| crystal | space group | expt. | functional | crystal density [g/cc] | decomposition energy ΔE_d (compound minus competing phases) [meV atom⁻¹] | atomization energy per atom [eV per atom] |
|---|---|---|---|---|---|---|
| PdO2 | C2/m | PdO2 (rutile, P42/mnm): density = 7.44 g/cm³ (powder, pycnometric) | r²SCAN+rVV10 | 6.94 | 27 | 3.86 |